formula & space group & method & calculated widest band gap in the vicinity of the Fermi level [eV] & calculated E$_{LUMO}$ − E$_{HOMO}$ [eV] \\
\hline
Zr$_2$Pt$_2$GaBi & #122 & hybrid DFT (HSE06) & 1.285 & 1.285 \\